At the DFT-PBE level, Ga2Al5As7 (C2) (C2 order with 52% unlike pairs) (remark: doubtful: it includes the strain energy of another functional's geometry) shows a formation energy per atom of -0.5 eV atom⁻¹.
According to PBE+D3(BJ), Mo3ReS8 (P-6m2, No. 187) (+2% biaxial strain in the (0001) plane) (remark: doubtful) has a mean density of states in a window of roughly ±0.4 eV centred on E<sub>F</sub> of 0.269 states/eV per atom, a spin polarization ratio near the Fermi energy of 18.52 % and a largest local magnetic moment (spin contribution) of 0.423 Bohr magnetons.
At the DFT-PBEsol level, Zn<sub>2</sub>SSe (P3m1) shows an atomic volume of 21 Å³ per atom.
At the DFT-PBEsol level, W2MoSi6 (C222) shows a cell parameter a of 4.580 Å, a lattice constant b of 7.941 Å, a unit cell dimension c of 6.597 Å, a calculated density of 8.751 g/cm3, an average distance from each atom to its closest neighbor of 2.558 Å and a min. Si–1NN distance of 2.551 Å.
According to DFT-PBEsol, HfO<sub>2</sub> (Pa-3) has a B<sub>0</sub> of 259 GPa. Experiment gives HfO2 (PbCl2 type, Pnma) a bulk modulus of 340 GPa.
At the DFT-PBEsol level, FePd (Pm-3m) (remark: not the ground state) shows an atomic volume of 13 Å³ per atom.
At the DFT-PBE level, HfZrSe4 (P21/m) (-3% uniaxial strain along [100]) shows an atomic volume of 23 Å³ per atom.
At the DFT (LDA) level, In4PAs2Sb (Pmm2) (remark: without LO-TO splitting) shows a highest phonon wavenumber at q = 0 (without LO–TO splitting) of 312 cm^-1.
According to DFT-PBE, SnSi<sub>4</sub>Ge<sub>5</sub> (I-4m2) (biaxially strained by -1.2% in the (001) plane) has a cell parameter a of 3.993 Å, a unit cell dimension c of 28.87 Å, a calculated density of 4.288 g/cm3, an average distance from each atom to its closest neighbor of 2.445 Å, a min. Ge–1NN distance of 2.421 Å and a longest Ge bond length in the first coordination shell of 2.606 Å.
At the r2SCAN+rVV10 level, MgSn<sub>3</sub>Zn<sub>2</sub>O<sub>6</sub> (P4mm) shows a calculated density of 5.025 g/cm3, an average distance from each atom to its closest neighbor of 2.089 Å, a cell parameter a of 3.880 Å, a unit cell dimension c of 13.33 Å and an average nearest-neighbor distance at the 4-coordinate Mg site of 1.953 Å.
According to DFT-PBEsol, YScO<sub>3</sub> (R-3) has a computed E<sub>gap</sub> of 4.4 eV. Experimentally, YScO3 (amorphous) has a band gap of 6.0 eV (film).
According to DFT-PBEsol, Y<sub>3</sub>GeN<sub>3</sub>O<sub>2</sub> (Fmm2) has an atomic volume of 12 Å³ per atom.
According to DFT-PBEsol, LiHV2O6 (R3) has a computed E<sub>gap</sub> of 2.2 eV.
At the DFT-PBEsol level, In<sub>2</sub>AlSb<sub>3</sub> (P3m1) shows a cell parameter a of 4.522 Å, a unit cell dimension c of 11.09 Å, a calculated density of 5.261 g/cm3 and an average distance from each atom to its closest neighbor of 2.739 Å.
According to DFT-r2SCAN, Bi<sub>2</sub>Se<sub>3</sub> (Immm) (remark: doubtful: it includes the strain energy of another functional's geometry) has a ΔE relative to R-3m of 310.4 meV/atom.
According to PET-OMat-S (machine-learned potential), ThCr<sub>2</sub>Si<sub>2</sub> (I4/mmm) has a lowest zone-center optical phonon frequency (negative if imaginary) of 144.7 cm^-1.